DFT results

intermetallic Ca4Au3Sn (R-3m, no. 166) | DFT (r2SCAN) | volume 24.6 Å³ per atom
calcium platinum arsenide (Ca3Pt2As4) (C2/m, no. 12) | DFT (r2SCAN) | mean interband ε2 from 800 to 2500 nm 7.7